DFT results

PBE run on SbAs₃N₄, two-dimensional (2D) nanosheet finished: enthalpy of mixing from the two-dimensional end members AsN and SbN of the same structure type = 8.226 meV per atom
PET-OMat-S (machine-learned potential) run on Sb₃AsN₄, two-dimensional (2D) nanosheet finished: enthalpy of mixing from the two-dimensional end members AsN and SbN of the same structure type = 6.685 meV per atom
HSE06 run on SbAsN2, sheet (remark: doubtful: it includes the strain energy of another functional's geometry) finished: enthalpy of mixing from the two-dimensional end members AsN and SbN of the same structure type = -1.435 meV per atom